* low-density amorphous structure of InGaZnO₄ at 4.75 grams per cubic centimetre, O atom (bonded to 1 In, 2 Ga and 1 Zn; to 1 In and 2 Ga without the defect; 2.77 Å from the defect) at an O vacancy holding two H (charge +2; as one H on metal and a hydroxyl; the missing O was bonded to 2 In, 1 Ga and 1 Zn; nearest metals Zn at 2.0 Å, Ga at 2.1 Å, In at 2.6 Å, In at 2.7 Å and Ga at 3.3 Å): r²SCAN (remark: not checked against measurements; a learned potential made the glass; without the cell's charged background, about 0.2 eV higher per unit of positive charge; with the core hole its sign may differ) O 1s XPS binding energy shift (initial-state approximation) referenced to the mean of all O sites in the defect-free film 0.40 eV, initial-state ΔBE(O 1s) vs. the same atom without the defect 0.34 eV
* non-crystalline In–Ga–Zn oxide with [In]:[Ga]:[Zn] = 3:1:2, O atom (bonded to 3 Ga; 2.94 Å from the defect) at an O vacancy holding one H (charge +1; as H on metal; the missing O was bonded to 2 In and 1 Ga; nearest metals Ga at 1.8 Å, In at 2.2 Å, In at 2.4 Å, Ga at 3.4 Å and Zn at 3.5 Å): r²SCAN (remark: not checked against measurements; a learned potential made the glass; without the cell's charged background, about 0.2 eV higher per unit of positive charge; with the core hole its sign may differ) O 1s XPS binding energy shift (initial-state approximation) referenced to the mean of all O sites in the defect-free film 0.90 eV, initial-state ΔBE(O 1s) vs. the same atom without the defect 0.09 eV
* amorphous In-Ga-Zn oxide (In:Ga:Zn = 2:1:1), O atom (bonded to 1 In, 1 Ga and 1 Zn; to 2 In and 1 Zn without the defect; 3.89 Å from the defect) at an O vacancy holding one H (charge -1; as H on metal; the missing O was bonded to 1 In, 1 Ga and 1 Zn; nearest metals Zn at 1.9 Å, In at 2.2 Å, Ga at 2.4 Å, Ga at 3.0 Å and Ga at 3.4 Å): r²SCAN (remark: not checked against measurements; a learned potential made the glass; metals trap two of the electrons, and in HSE06 such forms are almost never as stable as charge +1; includes a lasting rearrangement of the glass; without the cell's charged background, about 0.2 eV higher per unit of positive charge; with the core hole its sign may differ) O 1s XPS binding energy shift (initial-state approximation) referenced to the mean of all O sites in the defect-free film -0.52 eV, initial-state ΔBE(O 1s) vs. the same atom without the defect -0.21 eV